compound & symmetry & functional & result \\
\hline
Ca3Co2Si4O14 & Cm & PBE+U & formation energy -2.9 eV/atom \\
Bi2CrO5 (bismuth chromium oxide) & Cmc21 & PBE+U & volume 15 Å³/atom \\